Q: What does transition-state theory on rev-vdW-DF2//r2SCAN+rVV10 give for the ligand transfer F* + NbCl5 → Cl* + NbFCl4, which hands Cl to a top Si atom (originally bonded to 3 O and 1 F) on a-SiO2 surface, F surface density 4.1 nm⁻² (surface area of 1.45 nm² per cell) (remark: r2SCAN+rVV10 missed its lab check on barriers; one patch of a glass that a learned potential made; the surface is metastable, as it has a lower form)?
A: The log10 of the rate of passing over the activation barrier in s⁻¹ per available site, gas reactant at 1 Torr, 150 °C is -9.2, the log10 of the rate of passing over the activation barrier in s⁻¹ per available site, gas reactant at 1 Torr, 250 °C is -7.5, the log10 of the rate of passing over the activation barrier in s⁻¹ per available site, gas reactant at 1 Torr, 350 °C is -6.3, the base-10 logarithm of the forward rate constant in s⁻¹ at 150 °C, with the adsorbed state as the initial state is -2.7, the base-10 logarithm of the forward rate constant in s⁻¹ at 250 °C, with the adsorbed state as the initial state is 0.1 and the base-10 logarithm of the forward rate constant in s⁻¹ at 350 °C, with the adsorbed state as the initial state is 2.0.

Task: estimate the transition-state theory on HSE06-D3(BJ)//r2SCAN+rVV10 result for the etch step NF3(g) → F (on 1 Si) + NF2 (on 1 Si) (NF3 breaking its N-F bond) on bare silicon (111) surface, 2×2 adatom–rest-atom reconstruction (surface area of 1.54 nm² per cell) (remark: not checked against measurements).
Answer: log10 of the rate of passing over the activation barrier in s⁻¹ per available site, gas reactant at 1 Torr, 25 °C -4.4, log10 of the rate of passing over the activation barrier in s⁻¹ per available site, gas reactant at 1 Torr, 250 °C -1.4, log10 of the rate of passing over the activation barrier in s⁻¹ per available site, gas reactant at 1 Torr, 600 °C 0.4, base-10 logarithm of the forward rate constant in s⁻¹ at 25 °C, with the adsorbed state as the initial state 3.4 and base-10 logarithm of the forward rate constant in s⁻¹ at 250 °C, with the adsorbed state as the initial state 7.1

Task: estimate the transition-state theory on ωB97M-V//r2SCAN+rVV10 with a CCSD(T) cluster correction result for the reaction Ge-H* + AlMe3 → Ge-AlMe2* + CH4 (ligand exchange on a hydrogen-ended surface) on Ge(111) with one H atom bonded to every first-layer Ge atom (A = 1.25 nm² per surface cell) (remark: not checked against measurements).
Answer: log10 of the gas-surface reaction rate in s⁻¹ per free site at a reactant gas pressure of 1 Torr and 100 °C -9.2, log10 of the gas-surface reaction rate in s⁻¹ per free site at a reactant gas pressure of 1 Torr and 200 °C -7.3, log10 of the gas-surface reaction rate in s⁻¹ per free site at a reactant gas pressure of 1 Torr and 300 °C -6.0, log10 of the gas-surface reaction rate in s⁻¹ per free site at a reactant gas pressure of 1 Torr and 400 °C -5.1, base-10 logarithm of the rate constant (s⁻¹) at 100 °C, with the adsorbed state as the initial state -2.8 and base-10 logarithm of the rate constant (s⁻¹) at 200 °C, with the adsorbed state as the initial state 0.2

Task: estimate the transition-state theory on HSE06-D3(BJ)//r2SCAN+rVV10 result for the ligand transfer F* + Ga(CH3)3 → CH3* + GaF(CH3)2, which hands CH3 to a top Hf atom (originally bonded to 5 F and 1 O) on a-HfO2 surface, F surface density 6.7 nm⁻² (surface area of 1.19 nm² per cell) (remark: r2SCAN+rVV10 missed its lab check on barriers; a higher saddle may lie on the way; a lower path may exist; one patch of a glass that a learned potential made; the barrier may be largely the molecule's release from another site; the products lie above the transition state; the saddle may be that of another motion; the surface is metastable, as it has a lower form).
Answer: log10 of the rate of passing over the activation barrier in s⁻¹ per available site, gas reactant at 1 Torr, 150 °C -7.3, log10 of the rate of passing over the activation barrier in s⁻¹ per available site, gas reactant at 1 Torr, 250 °C -5.8, log10 of the rate of passing over the activation barrier in s⁻¹ per available site, gas reactant at 1 Torr, 350 °C -4.8, base-10 logarithm of the forward rate constant in s⁻¹ at 150 °C, with the adsorbed state as the initial state -4.9, base-10 logarithm of the forward rate constant in s⁻¹ at 250 °C, with the adsorbed state as the initial state -1.3 and base-10 logarithm of the forward rate constant in s⁻¹ at 350 °C, with the adsorbed state as the initial state 1.2

Q: What does transition-state theory on r2SCAN+rVV10 give for the etch step (*N)2(*NH)SiF + HCl(g) → (*N)(*NH)SiClF + *NH (HCl breaking the Si-N back bond (to *N)) on β-Si3N4(0001) with 6.0 NH2 and 6.0 NH per nm² (1.50 nm² cell) (remark: this method missed its lab check on barriers; a higher saddle may lie on the way; the saddle covers only a later part of the step)?
A: The log10 of the rate of passing over the activation barrier in s⁻¹ per available site, gas reactant at 1 Torr, 250 °C is -13.3, the log10 of the rate of passing over the activation barrier in s⁻¹ per available site, gas reactant at 1 Torr, 600 °C is -7.0, the base-10 logarithm of the forward rate constant in s⁻¹ at 25 °C, with the adsorbed state as the initial state is -31.1, the base-10 logarithm of the forward rate constant in s⁻¹ at 250 °C, with the adsorbed state as the initial state is -12.1 and the base-10 logarithm of the forward rate constant in s⁻¹ at 600 °C, with the adsorbed state as the initial state is -2.0.